Simulation summary

compound  space group  functional  result  experimental value
sodium zinc platinum oxide Na3Zn2PtO6  No. 12  DFT-r2SCAN  magnetisation μ0M 0.090 T; electron spin polarisation at εF -97 %  -
C14H8CdN4O4  P21/c  r2SCAN+rVV10  N 2p PDOS per atom integrated over occupied states 3.4; centroid of the occupied N 2p PDOS (E_VBM = 0) -5.09 eV; H 1s PDOS per atom integrated over occupied states 0.7; centroid of the occupied H 1s PDOS (E_VBM = 0) -6.54 eV  -
C10H12BrNO4  No. 2  r2SCAN+rVV10  average electron effective mass 12.00 m₀  -
TiTaCrMn intermetallic  No. 216  DFT-r2SCAN  magnetisation μ0M 0.35 T; electron spin polarisation at εF -74 %  -
Na2B2O4(OH)4·6H2O  No. 2  r2SCAN+rVV10  elastic constant C11 53.4 GPa; elastic constant C12 21.4 GPa; elastic constant C13 20.7 GPa; elastic constant C22 61.0 GPa; elastic constant C23 31.7 GPa; elastic constant C33 51.0 GPa  -
CaCu5Al7 intermetallic  No. 44  DFT-r2SCAN  Cu 3d PDOS per atom integrated over occupied states 9.7; occupied Cu 3d band center relative to the Fermi level -3.91 eV; Al 3p PDOS per atom integrated over occupied states 2.5; occupied Al 3p band center relative to the Fermi level -3.92 eV  -
O4 S1 Sr1  No. 14  DFT-r2SCAN  E_form -2.42 eV per atom  O4 S1 Sr1 (Pnma): formation enthalpy = -1430 kJ/mol (298 K)
LaCoIn2Bi intermetallic  No. 123  r2SCAN+rVV10  elastic constant C11 139 GPa; elastic constant C12 42.6 GPa; elastic constant C13 39.1 GPa; elastic constant C33 113 GPa; elastic constant C44 23.1 GPa; elastic constant C66 11.2 GPa  -
cobalt nickel phosphide Co3NiP4  No. 6  DFT-r2SCAN  E_form -0.46 eV per atom  -
As4 Mg3 Si2  No. 15  r2SCAN + spin-orbit coupling  spin splitting of the valence band 0.00 meV; valence-band spin-splitting coefficient α 0.00 eV Å; conduction band spin-splitting energy 0.00 meV; linear spin-splitting coefficient of the conduction band 0.00 eV Å  -
iridium fluoride IrF3  No. 12  r2SCAN+rVV10  spin-orbit-corrected cohesive energy E_coh 3.85 eV per atom  -
strontium chromium nitride SrCrN2  No. 64  DFT-r2SCAN  d ln μ/d ln V of the magnetic moment μ 0.94; K 92.2 GPa  -
copper fluoride CuF3  No. 182  DFT-r2SCAN  mean atomic volume 10.4 Å³/atom  -
hexagonal Laves phase YRu2  -  DFT-r2SCAN  average partial charge on yttrium by Bader partitioning 1.61 e; average partial charge on ruthenium by Bader partitioning -0.81 e  -
La6IrZn5 intermetallic  No. 65  DFT-r2SCAN  spectral width of the hyperbolic regime 0.00 eV; mean imaginary dielectric constant ε₂ due to interband transitions at wavelengths of 800 to 2500 nm 37  -
barium rhodium nitride Ba8Rh2N  No. 12  r2SCAN+rVV10  site-projected magnetic moment of Rh -0.05 Bohr magnetons  -